Calculated properties

| formula | symmetry | functional | remark | average distance from the Ca site to its 3 nearest neighbors [angstrom] |
|---|---|---|---|---|
| SrH2CaO2BrCl | Cm | r2SCAN | doubtful: two programs disagree under PBEsol | 2.329 |